Simulation summary

With HSE06 on r2SCAN geometries, we obtain for an O atom (bonded to 2 In and 2 Ga; 3.34 Å from the defect) at interstitial H (charge +1; as a hydroxyl; nearest metals Zn at 2.3 Å, Zn at 2.4 Å, In at 2.7 Å, In at 2.8 Å and Ga at 2.9 Å) in amorphous In-Ga-Zn-O (In:Ga:Zn = 4:2:3) (remark: such values missed their lab check; a learned potential made the glass; the structure isn't a minimum in HSE06; includes a lasting rearrangement of the glass) a quadrupole coupling C_Q of ¹⁷O of -2.15 MHz.